Computed values

Ta₃N₅ (Cmcm, no. 63) by r2SCANh => calculated Eg (direct) 2.46 eV, calculated band gap in the presence of spin-orbit coupling 2.24 eV, density 10.00 g/cm3, E_compound − E_competing phases -122 meV per atom; vs expt.: density = 9.85 g/cm³
barytocalcite BaCa(CO₃)₂ by hybrid DFT (HSE06) => calculated Eg (direct) 6.75 eV, calculated band gap in the presence of spin-orbit coupling 6.71 eV